Computed values

1. In2NSb (space group R3m), (11-20) surface, 3.9 Å film: DFT-PBEsol electron affinity χ 4.00 eV
2. Pb6S5Se(10-10) surface (space group P-3m1), 3.6 Å thick film: hybrid DFT (HSE06) (remark: doubtful: the step to a band edge, which was taken from another method's bands, may not hold here) calculated bandgap 1.49 eV
3. ordered Zr0.5Ti0.5Si(010) surface (space group Pmn21), 20.1 Å thick film: DFT-PBE DOS within ~0.2 eV of E_F 0.460 states/eV per atom
4. double perovskite Sr2NiMoO6 (space group I4/m), point defect N_O (4-fold site), 8.33% N doping: PBE0 total spin magnetic moment of the cell 3 Bohr magnetons
5. ZnTe, (10-10) surface slab, film thickness ~11 Å: WC electron affinity χ 3.46 eV
6. 2H-TaS2: DFT-PBE calculated bandgap 0.00 eV
7. 3R-WS2 (space group R3m), sheet, 2 layers: PBE+D3(BJ) (remark: doubtful) electron affinity χ 3.91 eV
8. SnSi2Ge3 (space group P3m1): PET-OMat-S (machine-learned potential) (remark: without LO-TO splitting) highest Γ-point phonon frequency 377 cm-1